Calculated properties

compound & space group & theory & volume [Å³ per atom] \\
\hline
Ni-Zn-In compound Ni$_{6}$ZnIn & P$\bar{6}$m2 & PBEsol & 12 \\